First-principles data

We ran HSE06 on r2SCAN geometries on an H atom (neighbours Zn at 1.67 Å (which has 4 O), Ga at 1.79 Å (4 O); nearest O at 2.38 and 2.45 Å) at an O vacancy holding two H (charge 0; as two H on metals; the missing O was bonded to 2 In and 2 Zn; nearest metals Zn at 1.8 Å, Zn at 2.0 Å, In at 2.2 Å, Ga at 3.4 Å and Ga at 3.5 Å) in amorphous InGaZnO4 (cooled at 270 K/ps) (remark: such values missed their lab check, which had only other elements; a learned potential made the glass; includes a lasting rearrangement of the glass) and found that its ²H quadrupole coupling constant C_Q is 0.074 MHz and its electric field gradient asymmetry parameter is 0.11.